DFT results

## orthorhombic O6Sr2TaTm [Imm2]
HSE06 results
remark: 4f levels left out
calculated least direct gap: 5.09 eV